DFT results

Task: estimate the rev-vdW-DF2 result for the reaction Rh(C2H4)2(acac)* → Rh(C2H4)2* + acac* on Rh(111) precovered with 15.9 Zn per nm² (1.57 nm² cell, acac: acetylacetonate) (remark: this method missed its lab check on clean surfaces' barriers; DFT didn't follow the whole path; it binds differently on the clean surface).
Answer: TS energy shift, covered minus clean surface, gas-referenced 1.88 eV

Q: What does r2SCAN+rVV10//rev-vdW-DF2 give for the reaction HCOOH* → COOH* + H* on Ru(10-15) precovered with 1.2 DMPD per nm² (1.69 nm² cell, dmpd: 2,4-dimethylpentadienyl) (remark: the same calculation in rev-vdW-DF2 missed its lab check on clean surfaces' barriers; the clean surface was searched harder than the layer; the clean surface's cell may differ in width; the clean surface's value is doubtful)?
A: The TS energy shift, covered minus clean surface, gas-referenced is 0.33 eV.

Q: What does r2SCAN+rVV10//rev-vdW-DF2 give for N<sub>2</sub>O* → NO* + N* on Cp-precovered Ir(111) (1.9 Cp/nm²) (in-plane cell area 1.61 nm²) (remark: the same calculation in rev-vdW-DF2 missed its lab check on clean surfaces' barriers; the layer has a lower arrangement that the search missed; the barrier may be too high, as the path starts above the reactants' lowest state; counts from the reactant's rearranged layer; the top may be too high, as its layer is in a higher form than the reactant's; the clean surface's cell may differ in width)?
A: The TS energy shift, covered minus clean surface, gas-referenced is 0.13 eV.

Q: What does optB88-vdW//rev-vdW-DF2 give for the reaction HCOOH* → HCOO* + H* on Mo(110) precovered with 1.7 (CH3)3CN per nm² (1.75 nm² cell) (remark: the same calculation in rev-vdW-DF2 missed its lab check on clean surfaces' barriers; the clean surface's cell may differ in width; further bonds break past the saddle)?
A: The TS energy shift, covered minus clean surface, gas-referenced is -0.23 eV.